Simulation summary

compound	symmetry	system	theory	remark	lattice contribution to the thermal conductivity at 200 K [W m⁻¹ K⁻¹]	lattice contribution to the thermal conductivity at 400 K [W m⁻¹ K⁻¹]	lattice contribution to the thermal conductivity at 600 K [W m⁻¹ K⁻¹]
4H-SiC	P63mc	Sb on C's site, 4H polytype, hexagonal (h) C site, neutral, 1 unpaired electron, 1e20 defects/cm³, averaged over directions	HSE06 (partly with r²SCAN force constants) + T-matrix and Boltzmann transport	the same calculation in r2SCAN missed its lab check; leaves out scattering by the defect's spin or reorientation; from a small supercell, whose images affect the defect strongly	215	118	85.5
C	Fd-3m	Mo on C's site, neutral, 2 unpaired electrons, 1e20 defects/cm³	r²SCAN + T-matrix and Boltzmann transport	this method missed its lab check; leaves out scattering by the defect's spin or reorientation	657	435	392